Calculated properties

| Compound | Case | Functional | Remark | Result |
|---|---|---|---|---|
| monoclinic (P21/c) Hf0.5Zr0.5O2 with Mg on 6.25% of the cation sites and compensating vacancies on 3.12% of the O sites | clamped to the polar phase's (111) plane at +2% biaxial strain, in its own lowest orientation, one quasi-random Hf15Zr15Mg2O62 cell | DFT-PBEsol | not checked against measurements | relative energy (polar Pca2_1 film = 0) -5.5 meV per formula unit |
| alpha-aluminum oxide | La-C pair (La_Al–C_Al), charge 0, spin 1/2, about C1 symmetry, nucleus: Al with 6 O at 1.83 to 1.98 Å, 2.67 Å from the atom with the most spin | r²SCAN on HSE06 geometries | - | ²⁷Al quadrupolar coupling constant 1.23 MHz; spin density integrated over the atom's Voronoi cell 0.009 electrons |
| protonolysis reaction TiBr3Cl(g) + HCl(g) → TiBr2Cl2(g) + HBr(g) | - | ωB97M-V//ωB97X-D3(BJ) | this method missed its lab check on activation energies | enthalpy of activation at 298 K (singlet pathway, from separated reactants) 59.7 kJ mol⁻¹ |
| reaction Ni(CH2CHCH2)(Cp)* → Ni(cyclo[CCHCHCHCH])(CH2CHCH2)* + H* on Ni-terminated δ-Ni2Si(100) (axes b < a < c) precovered with 22.9 Ni per nm² | lateral cell area: 1.05 nm² | r²SCAN+rVV10//rev-vdW-DF2 | the same calculation in rev-vdW-DF2 missed its lab check on clean surfaces' barriers; may include the slab's own magnetism; the program warned about an electronic state | ETS relative to the gas-phase reactant -3.34 eV; ΔETS relative to the clean surface (gas-phase reference for both) -1.17 eV |
| interstitial O near the interface of amorphous ZrO2 on amorphous Al2O3 | 5.3 Å into the amorphous ZrO2 from interface 1, bonded to 1 O + 2 Zr at charge +2, bonded to 3 Zr at charge -2, Fermi level at the VBM of amorphous ZrO2, against O2 molecules | HISS | one site in one model; not checked against measurements | E_f (q = +1) -1.53 eV; E_f (q = 0) 0.51 eV |
| aluminum nitride | O-C pair (O_N–C_N), charge +1, spin 1/2, about C1 symmetry, nucleus: N with 4 Al at 1.89 to 1.91 Å, 3.0 Å from the atom with the most spin | DD-PBE0 on HSE06 geometries | - | a_iso(¹⁴N) 7.26 MHz; nitrogen-14 anisotropic hyperfine parameter (A∥ − a)/2 3.56 MHz; CQ(¹⁴N) 0.40 MHz; spin density integrated over the atom's Voronoi cell 0.065 electrons |
| gaseous GaMe2(PH3) | name: dimethyl(phosphine)gallium | ωB97M-V//ωB97X-D3(BJ) | not checked against measurements | adiabatic electron affinity EA_ad (anion fragments into a weakly bound complex) 0.90 eV; vertical detachment energy (VDE) of the anion as a loosely bound fragment complex 1.40 eV |
| freestanding (001)-oriented monoclinic HfO2 (P21/c) thin film with a thickness of 6 cation layers | 1 Y (on Hf) + 1 H (interstitial) per 53 Å² 2×1 cell, clean faces, dopants in the first cation layer | one-shot HSE06 on r²SCAN+rVV10 orbitals and geometries | not checked against measurements | Y incorporation energy (sources: bixbyite Y2O3 and H2O, sink: monoclinic HfO2) -1.576 eV per Y |